First-principles data

Q: What does DFT-r2SCAN give for cubic InPdZr$_6$ (Pm$\bar{3}$)?
A: The D(E) averaged from about 0.4 eV below to about 0.4 eV above E$_F$ is 1.015 states/eV per atom.

Task: estimate the sX-LDA result for the neutral Na$_\text{Rb}$ defect in cubic AsF$_6$NaRb$_2$ (Fm$\bar{3}$m) (40-atom cell).
Answer: theoretical max. energy gap near E$_F$ 5.875 eV and theoretical E$_{gap}$ (HOMO-LUMO) 5.875 eV

Q: What does DFT-r2SCAN give for the Ca$_\text{V}$ defect in B2 RuV (Pm$\bar{3}$m) (1 in 16)?
A: The unit cell dimension a is 3.008 Å, the ⟨d$_{NN}$⟩ (dopant site, 8-fold coordination) is 2.738 Å and the lattice volume change on a per-atom basis is 2.197 %.

Task: estimate the DFT-HSE06 result for Ni3PtO8 (P-3m1).
Answer: electron effective mass m* 0.92 m_e

Task: estimate the r2SCAN+D3(BJ) result for a sheet of SiSe (Cmc21) (2 layers).
Answer: CBM depth below vacuum 4.14 eV

Task: estimate the MACE-MPA-0 (machine-learned potential) result for double perovskite Ba$_2$CdO$_6$Te.
Answer: atomic volume 15.5 Å³ per atom

Q: What does WC give for the Ti$_\text{Co}$ defect in cubic CoPt$_3$ (Pm$\bar{3}$m) (1 in 8)?
A: The D(E) averaged from about 0.4 eV below to about 0.4 eV above E$_F$ is 1.294 states/eV per atom, the DOS spin polarization near E$_F$ is -41.04 %, the total spin magnetic moment of the cell is 18.76 μ_B and the maximum site-projected spin moment is 1.970 μ_B.

Q: What does DFT-r2SCAN give for the neutral H$_\text{i}$ defect in monoclinic Nb$_2$P$_3$Ta (Cm) (48-atom cell)?
A: The maximum atomic displacement in the host lattice is 0.038 Å.

Q: What does HISS give for a neutral O vacancy (site 4 of 4) in BaNpP2O8 (C2/c) (48-atom cell)?
A: The theoretical max. energy gap near E$_F$ is 3.606 eV, the theoretical E$_{gap}$ (HOMO-LUMO) is 3.606 eV, the total spin magnetic moment of the cell is 12 μ_B and the maximum site-projected spin moment is 2.664 μ_B.

Q: What does DFT-PBEsol give for monoclinic SSe$_3$Te$_2$Y$_4$ (C2)?
A: The atomic volume is 30.4 Å³ per atom.

Q: What does DFT-HSE06 give for tetragonal La$_4$Se$_5$Sr (I4/mmm) (remark: doubtful: it includes the strain energy of another functional's geometry)?
A: The E$_f$ is -2.20 eV atom⁻¹.

Task: estimate the DFT-HSE06 result for Si substituting for In (site 2 of 2) in KInBr3 (P-3) (1 in 8).
Answer: theoretical max. energy gap near E$_F$ 2.025 eV, theoretical E$_{gap}$ (HOMO-LUMO) 0.741 eV, total spin magnetic moment of the cell 1 μ_B and maximum site-projected spin moment 0.256 μ_B

Task: estimate the BLYP result for the P$_\text{S}$ defect in triclinic FO$_4$RbS (P$\bar{1}$) (25% P).
Answer: theoretical max. energy gap near E$_F$ 2.587 eV and theoretical E$_{gap}$ (HOMO-LUMO) 0.393 eV

Task: estimate the HSE03 result for rhombohedral AcI$_6$KNa$_2$ (R3).
Answer: theoretical max. energy gap near E$_F$ 4.755 eV and theoretical E$_{gap}$ (HOMO-LUMO) 4.755 eV

Task: estimate the DFT (LDA) result for TaMo3Se8 (Pmm2).
Answer: D(E) averaged from about 0.4 eV below to about 0.4 eV above E$_F$ 0.331 states/eV per atom

Q: What does DFT-r2SCAN give for the In$_\text{Sn}$ defect in rhombohedral Au$_2$PtSn$_3$ (R$\bar{3}$c) (1 in 12)?
A: The D(E) averaged from about 0.4 eV below to about 0.4 eV above E$_F$ is 0.362 states/eV per atom.

Task: estimate the PET-OMAD-S (machine-learned potential) result for a 2D slab of orthorhombic GeTaTe$_4$ (Cmc2$_1$) (1 layer) (remark: doubtful: it includes the strain energy of another functional's geometry).
Answer: E$_f$ -0.18 eV atom⁻¹

Q: What does SevenNet-0+D3(BJ) (machine-learned potential) give for the (10$\bar{1}$0) surface of NiAs-type barium monoxide (P6$_3$/mmc) (16.2 Å film)?
A: The surface energy per unit area is 0.70 J/m^2.

Task: estimate the DFT-PBEsol result for monoclinic C$_3$Mo$_2$Sc$_2$ (C2/m).
Answer: D(E) averaged from about 0.2 eV below to about 0.2 eV above E$_F$ 0.365 states/eV per atom

Task: estimate the DFT-PBEsol result for the (100) surface of tetragonal CaFeNiSi$_2$ (I$\bar{4}$m2) (9.7 Å film).
Answer: net magnetic moment μ 0.15 μB/atom

Q: What does SevenNet-0 (machine-learned potential) give for the Ge$_\text{P}$ defect in monoclinic As$_3$Mg$_2$PSi$_2$ (C2) (1 in 4)?
A: The substitution energy E$_{sub}$ is 1.32 eV.

Task: estimate the DFT-PBEsol result for the (100) surface of orthorhombic CaCu$_2$O$_3$ (Pmmn) (4.1 Å film).
Answer: CBM depth below vacuum 4.50 eV

Task: estimate the DFT-PBEsol result for the (110) surface of tetragonal FeMn$_2$Ni$_2$Pd (P4mm) (7.7 Å film).
Answer: net magnetic moment μ 2.02 μB/atom

Task: estimate the r2SCAN+rVV10 result for tetragonal LiMnPt$_2$Sn$_2$ (P$\bar{4}$m2).
Answer: net magnetic moment μ 0.67 μB/atom

Task: estimate the DFT-HSE06 result for rhombohedral CGaTa$_2$ (R3m) (remark: doubtful: it includes the strain energy of another functional's geometry).
Answer: E$_f$ -0.64 eV atom⁻¹

Task: estimate the DFT-HSE06 result for monoclinic Ag$_4$CuIrNi (Cm).
Answer: E$_f$ 0.33 eV atom⁻¹

Q: What does DFT-PBEsol give for the neutral V$_\text{Pb}$ defect (next to 3 Se and 3 Te) in rhombohedral Pb$_8$SSe$_3$Te$_4$ (R$\bar{3}$m) (32-atom cell, from the pure elements)?
A: The defect formation energy is 2.08 eV.

Q: What does DFT-HSE06 give for Cs4IrS3O (P1) (remark: not the ground state; doubtful)?
A: The harmonic mean of the directional hole effective masses is 3.124 m_e.

Q: What does DFT-r2SCAN give for a (11$\bar{2}$0)-oriented slab of Au$_2$InSn (about 8 Å thick (on the ordered crystal's own axes), with Al for the outermost In)?
A: The D(E) averaged from about 0.2 eV below to about 0.2 eV above E$_F$ is 0.285 states/eV per atom.

Q: What does DFT-r2SCAN give for the neutral O$_\text{i}$ defect in tetragonal Co$_3$Si$_5$V (I$\bar{4}$m2) (36-atom cell, from the pure elements)?
A: The defect formation energy is -0.98 eV.

Q: What does OFR2 give for MgYAl (P-62m) (remark: doubtful: it includes the strain energy of another functional's geometry)?
A: The E$_f$ is -0.36 eV atom⁻¹.

Q: What does DFT-r2SCAN give for the neutral Cu$_\text{Co}$ defect (next to 10 Co and 2 Cu) in tetragonal Co$_8$Cu (I4/mmm) (27-atom cell)?
A: The D(E) averaged from about 0.4 eV below to about 0.4 eV above E$_F$ is 0.758 states/eV per atom, the DOS spin polarization near E$_F$ is -64.74 %, the total spin magnetic moment of the cell is 41.82 μ_B and the maximum site-projected spin moment is 1.935 μ_B.